Calculated properties

r2SCAN meta-GGA run on NaLi2Ba3F9 (P63/mmc) finished: theoretical minimum direct band gap = 7.53 eV
HSE06 hybrid DFT run on Cs2SbBrCl4 (Cm) finished: theoretical minimum direct band gap = 4.15 eV
HSE06 hybrid DFT run on potassium diiodoaurate (I4/mcm) finished: theoretical minimum direct band gap = 3.94 eV
r2SCAN+rVV10 run on 2H-BaNiO3 (P63/mmc) finished: theoretical minimum direct band gap = 1.70 eV